silicon carbide [P6₃mc, #186], substitutional As on the C site at the (5,3) triple Shockley stacking fault on the (0001) plane, 4H polytype, Zhdanov notation read towards the Si face, charge state +1 by PBEsol on rescaled r²SCAN geometries (VASP) (remark: not checked against measurements; uncertain by about 0.01 eV from the potential step across the fault) -> segregation energy (on the site nearest the fault plane, negative if bound, from the bulk's cubic site, from the side of the polar fault on which the guest's energy is lower) 0.236 eV, segregation energy (on the lowest site near the fault, negative if bound, from the bulk's cubic site, from the side of the polar fault on which the guest's energy is lower) 0.115 eV